Calculated properties

amorphous InGaZnO4 with 6.9 OH per nm², surface Zn atom (bonded to 4 O; 0.8 Å below the adsorbate-free surface's top heavy atom) beside intact adsorbed MgCp2, coverage 0.86 per nm²
functional: r2SCAN ΔSCF on r2SCAN+rVV10 geometries
remark: its lab check passed, but had no case like this; one small patch, and a learned potential made the glass; the surface is metastable, as it has a lower form; partly dissociated, with a bond stretched by over 18%; a bond of the surface opens
ΔBE(Zn 2p3/2) vs. the substrate peak: 0.34 eV
Zn 2p3/2 CLS in the initial-state approximation, relative to the substrate peak: 0.07 eV
final-state component of the Zn 2p3/2 CLS (referenced to the substrate line): 0.27 eV